Si₂₇C₁₈O₄₅H₅₄ supercell representing low-k OSG (SiCOH) with 2 terminal methyls per 3 Si, one He atom, TS, bottleneck of a single cell, ring of 13 Si + 13 O, center 1.48 Å from nearest unperturbed host atom, min. contact He–H 2.21 Å by r2SCAN+rVV10 (remark: the glass is a bond-switching model) -> maximum guest harmonic frequency in the frozen-host approximation 290 1/cm, 2nd highest harmonic frequency of the guest (host atoms fixed) 130 1/cm
Hf₀.₅Zr₀.₅O₂:Si (Pca2₁, Si on 6.25% of cation sites), Hf₁₅Zr₁₅Si₂O₆₄ SQS supercell, one configuration, matched to the polar phase's (001) plane at +2% biaxial strain, own lowest-energy orientation by PBEsol (remark: not checked against measurements) -> total energy referenced to the monoclinic film 66.2 meV per formula unit
SnS₂ monolayer on a polar CuInP₂Se₆ monolayer, √3×√3 on 1×1, 30° twist, polar layer lattice-matched by strain, its polarization P directed away from SnS₂, contact at its Cu-free surface by optB86b-vdW (remark: not checked against measurements) -> VBO (SnS₂ − polar layer) -0.985 eV, valence-band maximum (VBM) energy of SnS₂ aligned to the vacuum beneath the polar layer -6.398 eV, conduction band discontinuity, Ec(SnS₂) − Ec(polar layer) -0.300 eV, EC of SnS₂ relative to E_vac on the polar-layer side of the stack -4.829 eV
Ta-doped SnO₂ (P42/mnm, 4.17% of Sn sites substituted, 1.1×10²¹ cm⁻³), neutral dopants arranged periodically, fixed undoped r2SCAN cell, without spin-orbit interaction by HSE06 on r2SCAN geometries (remark: this method missed its lab check) -> calculated change in Eg on adding as many electrons to the undoped host in jellium -0.113 eV, optical gap widening in a charged cell of the undoped host with as many extra electrons and a uniform positive background 1.437 eV, optical mass of the pristine host at the same free-electron density with compensating jellium 0.377 m₀, unscreened plasma energy ħω_p of the undoped host at the same electron density in jellium 2.05 eV
wurtzite AlN containing 8.33 at.% yttrium relative to total cations, (0001) film, +3% biaxial strain, one Al₄₄Y₄N₄₈ SQS, single-domain by r2SCAN (remark: not checked against measurements) -> e33 2.26 C/m², e31 -0.45 C/m², e15 -0.11 C/m², e31,f piezoelectric coefficient of a substrate-clamped film -1.38 C/m²
clean (110) surface of tungsten, reaction [C6H5N]H* + Ta(NtBu)(NMe2)3 → [C6H5N]Ta(NtBu)(NMe2)2* + HNMe2 (Ta(NtBu)(NMe2)3 = (tert-butylimido)tris(dimethylamido)tantalum) at a full inhibitor layer of aniline (bound by aniline → C6H6N* + ½ H2; 2.0 per nm²), cell footprint 1.48 nm², gas pressure set to 10 Pa by transition-state theory on optB88-vdW//r2SCAN+rVV10 (remark: not checked against measurements; with estimated vibrations) -> log10(k/s⁻¹) from the adsorbed state at 250 °C 1.4
amorphous indium-gallium-zinc oxide with a cation ratio of In:Ga:Zn = 2:1:1 by HSE06 (remark: a learned potential made the glass) -> In contribution to the VBM 3 %, Ga contribution to the VBM 1 %, Zn contribution to the VBM 9 %, O contribution to the VBM 88 %
CH₃Cl on the Al-terminated (001) surface of θ-phase CuAl₂ by detailed balance with unit sticking on rev-vdW-DF2 (remark: this method missed its lab check on binding energies) -> log10 of the thermal desorption rate constant k_des in s⁻¹ at 200 °C 11.5, log10 of the thermal desorption rate constant k_des in s⁻¹ at 300 °C 11.9, log10 of the thermal desorption rate constant k_des in s⁻¹ at 400 °C 12.1
amorphous 1:3:6 indium-gallium-zinc oxide, O atom (bonded to 1 Ga and 2 Zn; 3.48 Å from the defect) at an O vacancy (charge +2; the missing O was bonded to 1 Ga and 3 Zn; nearest metals Zn at 2.1 Å, Ga at 2.3 Å, Zn at 2.5 Å, Zn at 2.6 Å and Zn at 3.1 Å) by HSE06 on r2SCAN geometries (remark: such values missed their lab check; a learned potential made the glass; includes a lasting rearrangement of the glass) -> ¹⁷O C_Q 5.52 MHz
amorphous 3:1:1 indium-gallium-zinc oxide, O atom (bonded to 3 In and 1 Zn at 2.05 to 2.15 Å), quenched sample no. 1, free of defects by r2SCAN with semicore states (remark: such values missed their lab check; a learned potential made the glass) -> ¹⁷O C_Q 3.67 MHz
amorphous 3:2:1 indium-gallium-zinc oxide, Ga atom (neighbours O at 1.79, 1.84, 1.87 and 1.87 Å; nearest metal Ga at 3.08 Å; 2.82 Å from the defect) at interstitial H (charge +1; as a hydroxyl; nearest metals Ga at 2.4 Å, In at 2.6 Å, Zn at 2.6 Å, Ga at 2.8 Å and In at 3.1 Å) by HSE06 ΔSCF on r2SCAN geometries (remark: not checked against measurements; a learned potential made the glass; without the cell's charged background, about 0.2 eV higher per unit of positive charge) -> core-electron binding energy shift ΔCEBE of Ga 2p from the Ga mean in the defect-free film -0.40 eV
HF adsorbed on TiN(111), with a full layer of F in the places of the next N, coverage 1.08 per nm², intact by r2SCAN+rVV10 (remark: an idealized termination) -> E_def(surface) 0.02 eV, energy cost of distorting the adsorbate from its free geometry to its adsorbed geometry 0.01 eV, interaction energy of adsorbate and substrate frozen in their adsorbed geometries -0.19 eV, adsorption energy contribution from nonlocal vdW correlation -0.06 eV, change in zero-point vibrational energy on adsorption 0.05 eV, maximum adsorbate vibrational wavenumber (harmonic approximation) 3955 1/cm
aluminum-doped SiGe (F-43m) with a dopant concentration of 7.3×10²⁰ atoms/cm³ (3.12% of the germanium replaced), ordered alloy, neutral dopants in a periodic supercell, undoped r2SCAN lattice parameters, without SOC by LAK on r2SCAN geometries (remark: the same calculation in HSE06 missed its lab check) -> optical m* (undoped host, RBA, same hole density p) 0.334 m₀, ħω_p (unscreened, undoped host in the RBA, equal hole density) 1.74 eV
Si, B_Si–Mnᵢ pair, charge 0, spin 2, about Cs symmetry, nucleus: Si with 4 Si at 2.35 to 2.47 Å and 1 Mn at 2.41 Å, 2.41 Å from the atom with the most spin by PBEsol on HSE06 geometries -> atomic spin population (Voronoi partitioning) 0.100 electrons
splitting of the Si–Si bond of the SiGe model cluster Si(GeH₃)₂(OH)-SiH₃ with water as both reactant and solvent, adduct-free direct route in pure H₂O, 3 explicit waters in addition to the reactants by PBE0-D3(BJ)/SMD//B3LYP-D4 (remark: this method missed its lab check; the change with temperature is unreliable) -> log10 of the per-bond transition state theory rate in s⁻¹ at 80 °C in pure H2O -3.9, log10 of the per-bond transition state theory rate in s⁻¹ at 160 °C in pure H2O -2.3
saturated AlN(10-10) with one Al–NH₂ bond per topmost Al and one N–H bond per topmost N, band of the wag of NH2 bonded to Al (one mode per cell) at the reacting site after the step N-H* + Hf(NMe2)4 → N-Hf(NMe2)3* + HNMe2, supercell cross-section 0.9 nm² by PBEsol (remark: the product may have lower forms; less sure, as it couples to atoms that were held) -> harm. freq. 651 1/cm
Σ5 (430)/(100)[001] asymmetric tilt grain boundary in bcc Nb by r2SCAN (remark: may depend on the cell's size) -> largest interstitial void radius, measured to the nearest nucleus 2.21 Å
near-interface V_O at Si(001)/SiO₂, interface model 2, 1.4 Å into the amorphous SiO2 from interface 1, total charge +1, reaction: Si-H-Si → Si-Si + H on a nearby anion by HSE06 (remark: one path at one site in one model; not checked against measurements) -> activation energy of the forward reaction 2.00 eV, barrier height for the reverse reaction 1.57 eV, total-energy change from initial to final state 0.43 eV
polar orthorhombic (Pca21) HfO2 with Al on 12.5% of the cation sites and compensating vacancies on 3.12% of the O sites, (001) film at +2% biaxial strain, one quasi-random Hf28Al4O62 cell by HSE06 on r2SCAN+rVV10 geometries (remark: not checked against measurements; a more distorted form of the stress-free polar phase is lower) -> calculated band gap (counting any defect levels) 5.46 eV
hydroxylated m-ZrO₂(-111) slab carrying 4.5 bridging OH per nm², reaction O-H* + HfCl4 → O-HfCl3* + HCl at a full inhibitor layer of butylphosphonic acid (bound by BuPO3H2 + OH* → PC4H10O3* + H2O; 4.5 per nm²), less one molecule per cell,, simulation cell cross-section 1.33 nm² by rev-vdW-DF2//r2SCAN+rVV10 (remark: not checked against measurements; other bonds change too; the reference layer relaxed to a lower form; the separated products may be too high) -> ΔE_rxn (separated reactants → separated products) 0.20 eV
a-SiO₂ (4.1 OH/nm²), band of the twist of CH2 bonded to C and Si (mixed with the rock of CH3 bonded to C; the higher in wavenumber of 2 such; one mode per cell) at the reacting site after the step O-H* + Si(nPr)(OMe)3 → O-Si(nPr)(OMe)2* + MeOH, supercell cross-section 1.5 nm² by rev-vdW-DF2 (remark: not checked against measurements; one small patch, and a learned potential made the glass; the product may have lower forms) -> infrared band strength per cell for out-of-plane polarisation 0.0 km/mol
La-doped zinc-blende Al₀.₇₅Sc₀.₂₅N (4.17% of cations replaced), no applied stress, one SQS realization with cell contents Al₃₄Sc₁₂La₂N₄₈ by PBEsol (remark: not checked against measurements) -> cell parameter a 4.541 Å
InGaZnO₄ with an amorphous structure, Ga atom (bonded to 4 O; 3.94 Å from the defect) at an O vacancy holding one H (charge +1; as H on metal; the missing O was bonded to 1 In and 3 Zn; nearest metals Zn at 1.8 Å, Zn at 2.0 Å, In at 2.2 Å, Zn at 2.6 Å and Ga at 3.3 Å) by HSE06 on r2SCAN geometries (remark: such values missed their lab check; a learned potential made the glass) -> gallium-71 quadrupolar coupling C_Q 18.9 MHz
gaseous CoHF2, name: difluorohydridocobalt by ωB97X-D3(BJ) -> q_Hirshfeld(Co) 0.50 e, q_Hirshfeld(H) 0.05 e, q_Hirshfeld per F atom -0.27 e, Hirshfeld atomic spin population of cobalt 1.97, Hirshfeld atomic spin population of hydrogen -0.14, Hirshfeld spin density on each fluorine atom 0.09
reaction IrOCl₄(g) + e⁻ → IrCl₄⁺(g) + O(g) + 2e⁻ by CCSD(T)//ωB97X-D3(BJ) (remark: not checked against measurements; some of this molecule's thresholds have a large triples correction) -> thermochemical reaction threshold ΔE(0 K) 12.49 eV
HfO₂:Ba (Pca2₁, 3.12% cation-site substitution, 1.56% of O sites vacant for charge balance), (111) epitaxial film, biaxial strain of +1%, alloy modelled by one Hf₃₁BaO₆₃ SQS, spatially uniform switching by oxygen transit through the metal planes, via Pbcm by r2SCAN+rVV10 (remark: not checked against measurements) -> transition-state energy for polarization switching, relative to the initial polar state 164.0 meV per formula unit, energy of the polarization-reversed state with respect to the starting state, for a fixed dopant arrangement 1.6 meV per formula unit, half the switched polarization along c 66.4 μC/cm², out-of-plane spontaneous polarization 38.2 μC/cm²
beta-Si₃N₄ (No. 176), point defect Au_Si, charge -2, spin 1/2, about C1 symmetry, nucleus: N with 3 Si at 1.72 to 1.75 Å, 4.65 Å from the atom with the most spin by HSE06 -> local p-channel spin population (PAW-sphere projection) 0.014 electrons
Σ99(771)[1-10] symmetric tilt CSL boundary in face-centred cubic Ir by r2SCAN (remark: not checked against measurements; the cut leaves faces that lie above the crystal's plain ones) -> W_sep 5.19 J m-2
pristine ruthenium (0001) substrate, Hf atom (bonded to 4 F, and to Ru of the surface) of intact adsorbed HfF4, θ = 0.99 nm⁻² by PBEsol ΔSCF on r2SCAN+rVV10 geometries (remark: its lab check passed, but had no case like this; its calibration, in a metal, may not carry over; less sure for a transition metal in a compound) -> Hf 4f7/2 core-level binding energy relative to EF (calibrated against one experimental peak) 15.57 eV
wurtzite Al₀.₆₇Sc₀.₃₃N with Si on 8.33% of the cation sites and C on 8.33% of the anion sites, no applied stress, one SQS realization with cell contents Al₂₈Sc₁₆Si₄C₄N₄₄ by HSE06 (remark: not checked against measurements) -> cell parameter a 3.270 Å, lattice constant c 4.953 Å
substitutional F on the N site (F_N) in freestanding monolayer h-BN by HSE06 (remark: the conduction band edge is a weakly bound state; such values missed their lab check) -> E_CBM - E(2+/1+) 5.71 eV, E_CBM - E(1+/0) 5.70 eV, E_CBM - E(0/1−) 0.20 eV
CNH₂* dissociation into NH₂* and C* on Co(0001) by harmonic transition-state theory on RPBE//rev-vdW-DF2 -> log10 of the forward rate constant in s⁻¹ at 200 °C -6.8, log10 of the forward rate constant in s⁻¹ at 300 °C -3.5, log10 of the forward rate constant in s⁻¹ at 400 °C -1.2, log10 of the reverse rate constant in s⁻¹ at 300 °C, per site at unit coverages 2.9